β-gallium(II) selenide [P6₃/mmc, hexagonal], two-dimensional structure, 2 layers | rev-vdW-DF2 | cleavage energy: 0.3 J/m²
Sn3S5Se [R3], sheet, 1 layer | PET-OMat-S+D3(BJ) (machine-learned potential) | cleavage energy: 0.3 J/m²
YGaSe3 [P3m1], sheet, 1 layer | CHGNet 0.3.0+D3(BJ) (machine-learned potential) | cleavage energy: 0.3 J/m²
HfSnS₂Se₂ [Pm, monoclinic], two-dimensional structure, 2 layers | PET-OMat-S+D3(BJ) (machine-learned potential) | cleavage energy: 0.4 J/m²